Task: estimate the r2SCAN+rVV10 with HSE06 band edges result for the trigonal magnesium iodide (0001)/cubic K₂Pt(110) heterointerface, coincidence cell 2.
Answer: valence offset (film less substrate) -2.73 eV and conduction offset (film less substrate) -0.416 eV

Q: What does r2SCAN+rVV10 with HSE06 band edges give for the rhombohedral Ba₃As₂O₈(011̄2)/tetragonal barium titanate (110) heterointerface?
A: The valence offset (film less substrate) is 0.0427 eV and the conduction offset (film less substrate) is 3.03 eV.

Q: What does r2SCAN+rVV10 with HSE06 band edges give for the cubic barium fluoride (110)/orthorhombic yttrium fluoride (010) heterointerface, coincidence cell 2?
A: The valence offset (film less substrate) is 0.782 eV and the conduction offset (film less substrate) is -0.696 eV.

Q: What does r2SCAN+rVV10 with HSE06 band edges give for Fm-3m KF(100) on Pca21 Bi2MoO6(100)?
A: The valence offset (film less substrate) is -2.25 eV and the conduction offset (film less substrate) is 3.11 eV.